Compound & Space group & System & Functional & Result \\
\hline
BaLaCuS$_{3}$ & Pnma & (100) face, a half-occupied layer of Cu termination above S, Ba, S, S, La, La, S, S, Ba, S and 2 Cu & r²SCAN & outward relaxation of surface Cu atoms relative to the slab center -0.47 Å \\
BaPd$_{2}$P$_{2}$ & P4/mmm & (100) face, a half-occupied layer of PdP$_{2}$ termination above BaPd & r²SCAN & outward relaxation of surface Pd atoms relative to the slab center 0.12 Å; outward relaxation of surface P atoms relative to the slab center -0.17 Å \\
CsCl-type ZrIr & - & (111) face, a half-occupied layer of Ir termination above Zr & r²SCAN & outward relaxation of surface Ir atoms relative to the slab center -0.39 Å \\
orthorhombic distrontium germanide & - & (100) face, Sr termination above Sr & r²SCAN & outward relaxation of surface Sr atoms relative to the slab center -0.57 Å \\
La$_{2}$Pt$_{4}$CuSi$_{3}$ & P-4m2 & (112) face, PtSi termination above La$_{2}$Pt$_{2}$CuSi & r²SCAN & outward relaxation of surface Pt atoms relative to the slab center -0.33 Å; outward relaxation of surface Si atoms relative to the slab center -0.26 Å \\
Sr$_{4}$Bi$_{2}$O & I4/mmm & (101) face, a half-occupied layer of SrO termination above Sr & r²SCAN+rVV10 & outward relaxation of surface Sr atoms relative to the slab center 0.00 Å; outward relaxation of surface O atoms relative to the slab center -0.25 Å \\
Ta$_{2}$Co & I4/mcm & (211) face, Co termination above Ta & r²SCAN & outward relaxation of surface Co atoms relative to the slab center -0.05 Å \\
CuInGa4Se8 & P-42m & (001) surface, ending in half a plane of Cu over 2 Se & r²SCAN+rVV10 & outward relaxation of surface Cu atoms relative to the slab center -1.10 Å \\
ScHCl & R-3m & (0001) surface, ending in Cl over Sc & r²SCAN+rVV10 & outward relaxation of surface Cl atoms relative to the slab center 0.00 Å \\
YTa6C3S6 & C2/m & (101) surface, ending in 3 S over YTa6C3 & r²SCAN & outward relaxation of surface S atoms relative to the slab center 0.08 Å \\
CuAlTeSe & Cc & (010) face, AlTeSe termination above Cu & r²SCAN & outward relaxation of surface Se atoms relative to the slab center 0.31 Å; outward relaxation of surface Te atoms relative to the slab center 0.08 Å; outward relaxation of surface Al atoms relative to the slab center -0.73 Å \\
LaAu$_{3}$In$_{4}$ & P4/mmm & (100) face, a half-occupied layer of Au$_{2}$In$_{2}$ termination above LaAuIn$_{2}$ & r²SCAN & outward relaxation of surface Au atoms relative to the slab center -0.64 Å; outward relaxation of surface In atoms relative to the slab center -0.06 Å \\
Ca2MgWO6 & P21/c & (001) surface, ending in half a plane of Ca2O2 over 2 O & r²SCAN & outward relaxation of surface O atoms relative to the slab center 0.04 Å; outward relaxation of surface Ca atoms relative to the slab center -0.33 Å \\
tellurium & R-3 & (02-21) face, Te termination above Te & r²SCAN+rVV10 & outward relaxation of surface Te atoms relative to the slab center -0.06 Å \\
monoclinic arsenic telluride & - & (001) face, As termination above Te & r²SCAN+rVV10 & outward relaxation of surface As atoms relative to the slab center -0.20 Å \\
orthorhombic perovskite terbium orthoferrite & - & (100) face, 2 O termination above Tb & r²SCAN+U & outward relaxation of surface O atoms relative to the slab center -0.24 Å \\